Simulation summary

Formula	Space group	Functional	Ru-4d N(E_F) per eV per Ru atom	Sn-5s N(E_F) per eV per Sn atom	Sn-5p N(E_F) per eV per Sn atom
MgRu2Sn2	P4/mbm	r2SCAN meta-GGA	0.62	0.012	0.18